rev-vdW-DF2 gives the reaction Co(CO)(NO)* → Co(NO)* + CO* on Co(0001) a Co-C distance in the transition state (breaking bond) of 2.60 Å, a magnitude of the transition state's imaginary frequency (rigid slab) of 39 cm-1, a net Bader charge on the adsorbate in the transition state of -0.93 e and a zero-point correction to the forward barrier of -0.02 eV. rev-vdW-DF2 gives the reaction CoCp(CO)2* + H* → Co(CO)2* + CpH* on Si-terminated CoSi2(111) (remark: DFT didn't follow the whole path) a Co-C distance in the transition state (breaking bond) of 2.07 Å, a C-H distance in the transition state (forming bond) of 2.76 Å, a magnitude of the transition state's imaginary frequency (rigid slab) of 45 cm-1, a net Bader charge on the adsorbate in the transition state of -1.55 e and a zero-point correction to the forward barrier of -0.10 eV.